DFT results

1. Cd₂GeSiN₄ (I4̄2m, tetragonal): PBEsol electron effective mass 0.14 m_e
2. BaCa₃Mg₄Bi₄H₄ (I4mm, tetragonal): vdW-DF2 electron effective mass 0.33 m_e
3. Mg₂CdZnO₄ (Pm, monoclinic): PBEsol+D3 electron effective mass 0.24 m_e
4. InAl₆P₇ (R3m, rhombohedral), under uniaxial strain of -2% in the [112̄0] direction: r²SCAN electron effective mass 0.34 m_e
5. Ge₄SnSe₂Te₃ (R3m, rhombohedral): LDA (remark: doubtful: the gap is so narrow that the bands may be inverted) electron effective mass 0.31 m_e
6. AgInSe₂ (silver indium selenide) (P4₂/m, tetragonal), +1% strain along the [100] axis, no transverse cell relaxation: LAK electron effective mass 0.42 m_e
7. Ca2TeF2 (P-3m1): TASK electron effective mass 0.75 m_e
8. YCuF₆ (R3̄, rhombohedral): r²SCAN (remark: doubtful) electron effective mass 2.18 m_e
9. K₃AsP₂ (C2/c, monoclinic), under uniaxial strain of +1.6% in the [100] direction: r²SCAN (remark: doubtful) electron effective mass 1.70 m_e
10. C₁₅H₁₅N₃O₂ (P1̄, triclinic), 1 GPa: vdW-DF-C09 electron effective mass 3.11 m_e
11. CsNaBi₂Ti₄O₁₂ (Amm2, orthorhombic), -1% biaxial strain parallel to (001): r²SCAN (remark: doubtful) electron effective mass 0.79 m_e
12. BeCdHgSe₃ (P3m1, trigonal), +0.5% biaxial strain parallel to (0001): PBEsol (remark: doubtful: the gap is so narrow that the bands may be inverted) electron effective mass 0.04 m_e